Simulation summary

According to r2SCAN meta-GGA, germanium on the indium sublattice at the P-core 30° Shockley partial dislocation in indium phosphide (F$\bar{4}$3m) (Burgers vector 1/6⟨112⟩, line along ⟨110⟩, glide plane (111), core structure: glide set, with its core atoms paired along the line, one defect per 16.7 Å of line) (remark: not checked against measurements; includes the potential of a charged line, which depends on the cell) has a charge transition level ε(+1/-1) at the dislocation core, relative to the bulk VBM of 0.79 eV.

At the r2SCAN meta-GGA level, interstitial H at the perfect 60° dislocation in Si (Fd-3m) (Burgers vector 1/2⟨110⟩, line along ⟨110⟩, glide plane (111), core structure: glide set, with a 5/7 ring and its core atoms paired along the line, one defect per 15.4 Å of line) (remark: not checked against measurements) shows a Fermi level above the bulk VBM at which the defect in the bulk changes between charge states +1 and -1 of 0.56 eV.

At the r2SCAN meta-GGA level, substitutional S on the C site at the Si core of the basal 90° Shockley partial dislocation in silicon carbide (P6$_3$mc) (4H polytype, Burgers vector 1/3⟨1-100⟩, line along ⟨11-20⟩, glide plane (0001), core structure: glide set, with the single-period reconstruction, one defect per 12.3 Å of line) (remark: not checked against measurements) shows a charge transition level ε(+2/0) at the dislocation core, relative to the bulk VBM of 1.49 eV, a Fermi level above the bulk VBM at which the defect in the bulk changes between charge states +2 and +1 of 2.11 eV and a Fermi level above the bulk VBM at which the defect in the bulk changes between charge states +1 and 0 of 2.38 eV.

At the r2SCAN meta-GGA level, interstitial lithium at an a-type threading edge dislocation (TED) in gallium nitride (P6$_3$mc) (Burgers vector 1/3⟨11-20⟩, line along [0001], glide plane (1-100), core structure: 8 ring, one defect per 10.4 Å of line) (remark: not checked against measurements) shows a charge transition level ε(+1/0) at the dislocation core, relative to the bulk VBM of 1.58 eV and a charge transition level ε(0/-1) at the dislocation core, relative to the bulk VBM of 1.66 eV.

At the r2SCAN meta-GGA level, C replacing B at a full screw dislocation in boron nitride (F$\bar{4}$3m) (Burgers vector 1/2⟨110⟩, line along ⟨110⟩, lowest core structure found, one defect per 10.2 Å of line) (remark: not checked against measurements) shows a charge transition level ε(+1/0) at the dislocation core, relative to the bulk VBM of 2.22 eV, a charge transition level ε(0/-1) at the dislocation core, relative to the bulk VBM of 2.23 eV and a Fermi level above the bulk VBM at which the defect in the bulk changes between charge states +1 and -1 of 4.53 eV.

At the r2SCAN meta-GGA level, P-site O in the core of the 30° P-core Shockley partial in gallium phosphide (F$\bar{4}$3m) (Burgers vector 1/6⟨112⟩, line along ⟨110⟩, glide plane (111), core structure: glide set, with its core atoms paired along the line, one defect per 15.4 Å of line) (remark: not checked against measurements) shows a Fermi level above the bulk VBM at which the defect in the bulk changes between charge states +1 and 0 of 1.05 eV and a Fermi level above the bulk VBM at which the defect in the bulk changes between charge states 0 and -1 of 1.20 eV.